DFT results

rev-vdW-DF2//r2SCAN+rVV10 predicts that MoCl5 adsorbed on a full inhibitor layer of ethanol (bound by EtOH + OH* → C2H5O* + H2O; 3.4 per nm²) on amorphous SiO2 surface with an OH density of 4.1 nm⁻² (1.45 nm² cell) (remark: not checked against measurements; one patch of a glass that a learned potential made; the slab has a lower form) has a molecular adsorption energy (negative if bound) of -0.55 eV.
HSE06 on r2SCAN geometries predicts that a Zn atom (bonded to 3 O; to 4 O without the defect; 3.23 Å from the defect) at an O vacancy holding one H (charge -1; as H on metal; the missing O was bonded to 2 In and 1 Ga; nearest metals In at 1.4 Å, In at 2.1 Å, Ga at 2.7 Å, Ga at 3.2 Å and Zn at 3.2 Å) in low-density amorphous structure of InGaZnO4 at 5.53 grams per cubic centimetre (remark: such values missed their lab check; a learned potential made the glass; it may ionize in a larger cell; metals trap two of the electrons, and in HSE06 such forms are almost never as stable as charge +1) has a quadrupole coupling C_Q of ⁶⁷Zn of 50.8 MHz.